* Zr3Cu4Ge2 (P-62m): MS-B86bl volume 15.7 Å³/atom
* YPtAuAg (I-4m2), -0.5% uniaxial strain along [001]: DFT (LDA) volume 17.7 Å³/atom
* Ba2Mg2O2SeTe (P3m1, No. 156): DFT (r2SCAN) volume 25.8 Å³/atom
* CaAu2AlS4 (I-42m, No. 121): DFT (r2SCAN) volume 20.6 Å³/atom